{"formula": "66.3SnO2–14.1Ga2O3–8.6In2O3–11ZnO glass (mol%)", "xc": "DFT (r2SCAN)", "remark": "a learned potential made the glass", "zero-frequency dielectric constant": 14.8}
{"formula": "As22Sn15Ge13Se50 glass", "xc": "DFT (r2SCAN)", "remark": "a learned potential made the glass", "zero-frequency dielectric constant": 19.8}
{"formula": "As18Ge16P7Se59 glass", "xc": "DFT (r2SCAN)", "remark": "a learned potential made the glass", "zero-frequency dielectric constant": 9.45}
{"formula": "amorphous Ta60Si22Ti18 oxide", "xc": "DFT (r2SCAN)", "remark": "a learned potential made the glass", "zero-frequency dielectric constant": 14.1}
{"formula": "57.1HfO2–37TiO2–5.8Y2O3 glass (mol%)", "xc": "DFT (r2SCAN)", "remark": "a learned potential made the glass", "zero-frequency dielectric constant": 22.7}
{"formula": "81Ta2O5–19Al2O3 glass (mol%)", "xc": "DFT (r2SCAN)", "remark": "a learned potential made the glass", "zero-frequency dielectric constant": 16.4}
{"formula": "N52Si48 glass (2.686 g/cc)", "xc": "DFT (r2SCAN)", "remark": "a learned potential made the glass", "zero-frequency dielectric constant": 9.10}
{"formula": "74.2HfO2–25.8Ta2O5 glass (mol%)", "xc": "DFT (r2SCAN)", "remark": "a learned potential made the glass", "zero-frequency dielectric constant": 19.0}
{"formula": "60.5SiO2–16.3B2O3–11.6BaO–11.6GeO2 glass (mol%)", "xc": "DFT (r2SCAN)", "remark": "a learned potential made the glass", "zero-frequency dielectric constant": 5.21}
{"formula": "amorphous Si78B22 oxynitride with 11% N", "xc": "DFT (r2SCAN)", "remark": "a learned potential made the glass", "zero-frequency dielectric constant": 3.93}
{"formula": "81.7SiO2–9.5Al2O3–8.9Na2O glass (mol%)", "xc": "DFT (r2SCAN)", "remark": "a learned potential made the glass", "zero-frequency dielectric constant": 5.04}
{"formula": "51.5SnO2–30.9SiO2–14.4HfO2–3.1In2O3 glass (mol%)", "xc": "DFT (r2SCAN)", "remark": "a learned potential made the glass", "zero-frequency dielectric constant": 10.9}
{"formula": "33HfO2–28.6SnO2–28.6ZnO–9.9In2O3 glass (mol%)", "xc": "DFT (r2SCAN)", "remark": "a learned potential made the glass", "zero-frequency dielectric constant": 16.0}
{"formula": "amorphous Hf64Zr36 oxide", "xc": "DFT (r2SCAN)", "remark": "a learned potential made the glass", "zero-frequency dielectric constant": 21.1}
{"formula": "amorphous As31Te50Se19", "xc": "DFT (r2SCAN)", "remark": "a learned potential made the glass", "zero-frequency dielectric constant": 22.1}
{"formula": "Si0.9B0.1O0.653N0.865 glass", "xc": "DFT (r2SCAN)", "remark": "a learned potential made the glass", "zero-frequency dielectric constant": 6.46}
{"formula": "69.4SiO2–17.6Al2O3–12.9ZrO2 glass (mol%)", "xc": "DFT (r2SCAN)", "remark": "a learned potential made the glass", "zero-frequency dielectric constant": 6.09}
{"formula": "88.7Ta2O5–11.3HfO2 glass (mol%)", "xc": "DFT (r2SCAN)", "remark": "a learned potential made the glass", "zero-frequency dielectric constant": 20.2}
{"formula": "amorphous Al60Si26B14 oxynitride with 33% N", "xc": "DFT (r2SCAN)", "remark": "a learned potential made the glass", "zero-frequency dielectric constant": 7.87}
{"formula": "amorphous Ge16In13Te71", "xc": "DFT (r2SCAN)", "remark": "a learned potential made the glass", "zero-frequency dielectric constant": 26.2}
{"formula": "56.6Ta2O5–32.1Al2O3–11.3ZrO2 glass (mol%)", "xc": "DFT (r2SCAN)", "remark": "a learned potential made the glass", "zero-frequency dielectric constant": 13.9}
{"formula": "88.9HfO2–8.3Ta2O5–2.8La2O3 glass (mol%)", "xc": "DFT (r2SCAN)", "remark": "a learned potential made the glass", "zero-frequency dielectric constant": 18.6}
{"formula": "29Al2O3–41.3SiO2–29.7BaO glass (mol%)", "xc": "DFT (r2SCAN)", "remark": "a learned potential made the glass", "zero-frequency dielectric constant": 7.90}
{"formula": "25.4Y2O3–22Al2O3–22Ta2O5–30.5BaO glass (mol%)", "xc": "DFT (r2SCAN)", "remark": "a learned potential made the glass", "zero-frequency dielectric constant": 14.8}
{"formula": "83.7ZrO2–16.3Nb2O5 glass (mol%)", "xc": "DFT (r2SCAN)", "remark": "a learned potential made the glass", "zero-frequency dielectric constant": 24.6}
{"formula": "68.2HfO2–9.1Al2O3–18.2ZrO2–4.5La2O3 glass (mol%)", "xc": "DFT (r2SCAN)", "remark": "a learned potential made the glass", "zero-frequency dielectric constant": 19.6}
{"formula": "85.2Y2O3–14.8HfO2 glass (mol%)", "xc": "DFT (r2SCAN)", "remark": "a learned potential made the glass", "zero-frequency dielectric constant": 19.4}
{"formula": "amorphous Ge48As5Te47", "xc": "DFT (r2SCAN)", "remark": "a learned potential made the glass", "zero-frequency dielectric constant": 32.4}
{"formula": "90.5Ga2O3–9.5MgO glass (mol%)", "xc": "DFT (r2SCAN)", "remark": "a learned potential made the glass", "zero-frequency dielectric constant": 11.2}
{"formula": "72.6SnO2–22.3Ga2O3–5.1In2O3 glass (mol%)", "xc": "DFT (r2SCAN)", "remark": "a learned potential made the glass", "zero-frequency dielectric constant": 13.9}
{"formula": "10.4SiO2–3.6Al2O3–86TeO2 glass (mol%)", "xc": "DFT (r2SCAN)", "remark": "a learned potential made the glass", "zero-frequency dielectric constant": 19.3}
{"formula": "58.9ZrO2–30HfO2–11.1Y2O3 glass (mol%)", "xc": "DFT (r2SCAN)", "remark": "a learned potential made the glass", "zero-frequency dielectric constant": 22.8}